Simulation summary

1. Cs1 Ge2 K1 Sb2 (P3m1, no. 156), constrained to the CsKGe₂As₂ lattice: hybrid DFT (HSE06) calculated bandgap energy 0.93 eV
2. CrRhNi2 (F222), +2.4% biaxial strain in the (001) plane, other dimensions held: DFT (LDA) magnetic moment per atom 0.00 μB per atom
3. Pt2Co3Si4 (P3m1): r2SCAN+rVV10 formation energy from the elements -0.21 eV atom⁻¹
4. Fe2 In3 (P3̄m1, no. 164), +1% (0001) biaxial strain: DFT (PBEsol) volume 18.5 Å³/atom
5. Al3 Ta5 (I4/mcm, no. 140), constrained to the Ta₅Ga₃ lattice: DFT (r2SCAN) mean NN distance 2.666 Å, ⟨d⟩ from the Al site to its 10 NNs 2.763 Å
6. Fe2 Te1 (Cmcm, no. 63), constrained to the Ni₂Te lattice: rVV10 (remark: doubtful) mean NN distance 2.433 Å, ⟨d⟩ from the Fe site to its 10 NNs 2.508 Å
7. C2 Cr3 N4 W3 (P3m1, no. 156): MACE-MPA-0 (machine-learned potential) (remark: without LO-TO splitting) ω_max(Γ) 612 cm⁻¹
8. Al8 Co1 Pt2 Ru5 (I4/mmm, no. 139), +2% (100) biaxial strain: vdW-DF2 density of states within about 0.4 eV of the Fermi energy 0.493 states/eV per atom
9. Bi2 S4 Sb1 (Imma, no. 74), uniaxial strain ε = -2% along [100]: DFT (r2SCAN) a-axis lattice constant 7.758 Å, lattice constant b 11.15 Å, lattice parameter c 8.573 Å, mass density 5.981 g/cc, mean NN distance 2.806 Å, smallest first-neighbour distance of bismuth 2.791 Å
10. GaAl5SbAs5 (Pmm2), +3% shear strain between [100] and [010]: PBEsol+D3(BJ) hole effective mass (harmonic mean over directions) 0.214 m_e
11. OsO₃ (osmium(VI) oxide) (P6/mmm, no. 191): WC density of states within about 0.2 eV of the Fermi energy 0.470 states/eV per atom, average v_F 6.313 10⁵ m/s
12. Hf5Sb4 (I4/m): HSE12s density of states within about 0.2 eV of the Fermi energy 0.748 states/eV per atom
13. O5 Os2 P1 (I4₁/amd, no. 141), uniaxial strain ε = -1% along [001]: DFT (r2SCAN) mean ε_trans 0.268 %
14. ClI (P21/c): r2SCAN+D3(BJ) density of states within about 0.2 eV of the Fermi energy 0.515 states/eV per atom
15. FeAl (iron monoaluminide) (R3̄m, no. 166): AM05 (remark: not the ground state) magnetic moment per atom 0.98 μB per atom
16. Al2 C3 W5 (R3̄m, no. 166): PET-MAD-S 1.6 (machine-learned potential) volume 12.7 Å³/atom